DFT results

HfZr4Au (P4/mmm) was studied in DFT-PBEsol, where its average volume per atom equals 21.1 Å³ per atom. Within DFT-r2SCAN, ordered Cs0.25Rb0.75HSe (P1) (under uniaxial strain of -3% in the [100] direction, other dimensions fixed) is found to have a calculated band gap of 3.17 eV.